When orthorhombic palladium diselenide (Pbca, orthorhombic) is calculated with r²SCAN+rVV10, the spectral reflectance R(λ) at 450 nm is 40 %, the spectral reflectance R(λ) at 550 nm is 40 %, the spectral reflectance R(λ) at 633 nm is 47 % and the spectral reflectance R(λ) at 650 nm is 48 %.